First-principles data

CaIn₂AlH₄ [I-42m, No. 121] was studied in r2SCAN+rVV10, where its formation energy equals -0.02 eV per atom. MgWN2 [P63/mmc] (elements: metals) was studied in r2SCAN+rVV10, where its energy of the cheapest swap of two unlike atoms equals 6.63 eV. Within r2SCAN, TiV₅W₃Ag [P4/nmm, No. 129] is found to have a density of 10.86 g/cm³, an energy above competing phases of 27 meV/atom, a cohesive energy of 5.52 eV/atom and a states at Fermi level of 0.95 per eV per atom. Within r2SCAN+U, Al₃VO₆(001) surface [P2₁/m, No. 11] is found to have a surface energy of 0.87 J/m². Zr₄W₃Re₅ [Pm, No. 6] was studied in r2SCAN, where its net magnetic moment equals 0.00 μB per atom. Within r2SCAN, Tm₂RuAl(001) surface [P4/mmm, No. 123] is found to have a surface energy of 1.35 J/m². Within r2SCAN, La₈Ni₂₆Br₃ [P2/m, No. 10] is found to have a volume of 17.5 Å³ per atom. Within r2SCAN, Fe2Pt [Cmmm] is found to have a bulk modulus of 197 GPa. Within r2SCAN, LaSc₂O₄(130) surface [Cmcm, No. 63] is found to have a surface energy of 0.97 J/m². PbCu₁₆Cd₈Si₇Te₈S₂₄(110) surface [Cm, No. 8] was studied in r2SCAN, where its surface energy equals 0.42 J/m². Within r2SCAN, Li₁₂BiNb₃O₁₆ [R3m, No. 160] is found to have a density of 4.52 g/cm³, an energy above competing phases of 7 meV/atom and a cohesive energy of 5.07 eV/atom. Sc₄SeS₄ [I4/m, No. 87] was studied in r2SCAN, where its shear modulus equals 56 GPa and its Young's modulus equals 137 GPa. Hf₅C₄Bi₃ [C2/m, No. 12] was studied in r2SCAN, where its net magnetic moment equals 0.00 μB per atom. Within r2SCAN+rVV10, SbP₄ [C2/m, No. 12] is found to have a calculated band gap of 0.00 eV. scandium oxyorthosilicate [Pnnm, No. 58] was studied in HSEsol, where its calculated band gap equals 6.52 eV. Within r2SCAN, ScInAl₂O₆ [Pmc2₁, No. 26] is found to have an electronic permittivity by r2SCAN of 4.03. Within the study of doping limits (r2SCAN, against HSE06's band edges), CaAgAsO₄ [Cmcm, No. 63] is found to have a p-type doping limit above the valence-band top of 0.65 eV, a n-type doping limit below the conduction-band bottom of 1.27 eV and a lower doping limit of 0.65 eV. K₆H₄O [R-3c, No. 167] was studied in r2SCAN+rVV10, where its density equals 1.66 g/cm³, its energy above competing phases equals 62 meV/atom and its cohesive energy equals 2.12 eV/atom. Within r2SCAN+rVV10, Na₂ZnSiSe₄ [I-42m, No. 121] is found to have a volume of 22.2 Å³ per atom. Within HSE06, Ba₄Pd₂HfO₈ [Cmmm, No. 65] is found to have a calculated band gap of 1.85 eV. Y₂Sn₂Se₅ [P-3m1, No. 164] was studied in G0W0 with spin-orbit coupling, where its calculated band gap equals 1.07 eV. Within r2SCAN, Hf₂MoAl₃ [P6₃/mmc, No. 194] is found to have a formation energy of -0.43 eV per atom. Within LDA, Hf₂ZrSi₂Se [Pmmn, No. 59] is found to have a bulk modulus of 137 GPa. CaPtGa₂(010) surface [Cmcm, No. 63] (slab: large) was studied in RPBE, where its adsorption energy of C by RPBE equals 3.56 eV, its adsorption energy of CO by RPBE equals -0.59 eV and its adsorption energy of C less that of CO by RPBE equals 4.15 eV.